First-principles data

Ti2MnSe6 (C2/m), In substituting for Ti, 1 in 6 | HSE06 hybrid DFT (remark: doubtful: it includes the strain energy of another functional's geometry) | energy of substitution: 3.30 eV